According to transition-state theory on PBEsol, the Mg monomer at an A step (square microfacet) on Hf(0001) (remark: the same calculation in r2SCAN+rVV10 missed its lab check on barriers; only a scale, as the barrier is under 3 kT) has a per-path rate constant for adatom hopping on the terrace at 100 °C of 2.3e+11 s⁻¹, a per-path rate constant for adatom hopping on the terrace at 250 °C of 4.6e+11 s⁻¹ and a per-path rate constant for adatom hopping on the terrace at 400 °C of 6.9e+11 s⁻¹.